{"formula": "monoclinic Cu3Pd2Y2", "sg": "No. 12", "xc": "r²SCAN", "minimum distance between any two atoms [Å]": 2.519}
{"formula": "monoclinic SnK2Br4", "sg": "No. 12", "xc": "HSE", "minimum distance between any two atoms [Å]": 2.938}
{"formula": "monoclinic Eu2CN2Cl2", "sg": "No. 12", "xc": "GGA-PBEsol", "minimum distance between any two atoms [Å]": 1.237}
{"formula": "monoclinic GaZn8Ag2", "sg": "No. 12", "xc": "r²SCAN", "minimum distance between any two atoms [Å]": 2.587}
{"formula": "monoclinic AgLa2P2O", "sg": "No. 12", "xc": "HSE", "minimum distance between any two atoms [Å]": 2.211}
{"formula": "Fe2IrRh6", "sg": "C2/m", "xc": "r²SCAN", "minimum distance between any two atoms [Å]": 2.621}
{"formula": "Y2Sc5N7", "sg": "C2/m", "xc": "HSE", "minimum distance between any two atoms [Å]": 2.185}
{"formula": "monoclinic Zn3Hg2Se3Te2", "sg": "No. 8", "xc": "HSE", "minimum distance between any two atoms [Å]": 2.467}
{"formula": "monoclinic HfCu2Ba2S5", "sg": "No. 12", "xc": "r²SCAN", "minimum distance between any two atoms [Å]": 2.305}
{"formula": "monoclinic Al2InSb3", "sg": "No. 9", "xc": "HSE", "minimum distance between any two atoms [Å]": 2.662}
{"formula": "monoclinic lanthanum diarsenide", "sg": "No. 14", "xc": "HSE", "minimum distance between any two atoms [Å]": 2.468}
{"formula": "monoclinic SnFe5", "sg": "No. 12", "xc": "r²SCAN", "minimum distance between any two atoms [Å]": 2.441}
{"formula": "CaH2PbO2Br2", "sg": "Cm", "xc": "r²SCAN", "minimum distance between any two atoms [Å]": 0.966}
{"formula": "InGeTe3", "sg": "P21/m", "xc": "GGA-PBEsol", "minimum distance between any two atoms [Å]": 2.768}
{"formula": "monoclinic Ni3PtCr", "sg": "No. 12", "xc": "r²SCAN", "minimum distance between any two atoms [Å]": 2.272}
{"formula": "monoclinic Cu2Ac2O5", "sg": "No. 12", "xc": "r²SCAN", "minimum distance between any two atoms [Å]": 1.849}
{"formula": "monoclinic Pd8Fe2Cr", "sg": "No. 12", "xc": "r²SCAN", "remark": "not the ground state", "minimum distance between any two atoms [Å]": 2.595}
{"formula": "monoclinic BiNa3O4", "sg": "No. 13", "xc": "r²SCAN", "minimum distance between any two atoms [Å]": 2.058}
{"formula": "monoclinic Sn3K2Te5", "sg": "No. 12", "xc": "HSE", "minimum distance between any two atoms [Å]": 2.830}
{"formula": "ScZr5N6", "sg": "C2/m", "xc": "r²SCAN", "minimum distance between any two atoms [Å]": 2.258}
{"formula": "monoclinic SnCuBa", "sg": "No. 12", "case": "(010) surface, 4.4 Å slab", "xc": "r²SCAN", "remark": "doubtful", "minimum distance between any two atoms [Å]": 2.485}
{"formula": "monoclinic Ta2Ti4C5", "sg": "No. 12", "xc": "r²SCAN", "minimum distance between any two atoms [Å]": 2.067}
{"formula": "monoclinic InCu2Si", "sg": "No. 11", "xc": "r²SCAN", "minimum distance between any two atoms [Å]": 2.403}
{"formula": "Ba3LaS4", "sg": "P2/c", "xc": "r²SCAN", "minimum distance between any two atoms [Å]": 2.984}
{"formula": "Y6C2NTe3", "sg": "C2/m", "xc": "r²SCAN", "minimum distance between any two atoms [Å]": 2.561}
{"formula": "monoclinic PdSmKO3", "sg": "No. 12", "xc": "GGA-PBEsol", "minimum distance between any two atoms [Å]": 1.959}
{"formula": "monoclinic HgBa2O2Br2", "sg": "No. 12", "xc": "HSE", "minimum distance between any two atoms [Å]": 1.988}
{"formula": "monoclinic YLa5As6", "sg": "No. 12", "xc": "r²SCAN", "minimum distance between any two atoms [Å]": 3.007}
{"formula": "Pd8Al2Sb", "sg": "C2/m", "xc": "r²SCAN", "minimum distance between any two atoms [Å]": 2.471}
{"formula": "Cr2Rh3Pt4", "sg": "C2/m", "xc": "r²SCAN", "remark": "not the ground state; doubtful", "minimum distance between any two atoms [Å]": 2.658}
{"formula": "hexagonal CaBaAs2", "sg": "No. 187", "case": "(11-20) surface, 9.4 Å slab", "xc": "r²SCAN", "remark": "doubtful: the k-mesh, or the interpolation on it, may be too coarse", "minimum distance between any two atoms [Å]": 2.543}
{"formula": "Ti2TaW2Mo4", "sg": "C2/m", "xc": "r²SCAN", "minimum distance between any two atoms [Å]": 2.644}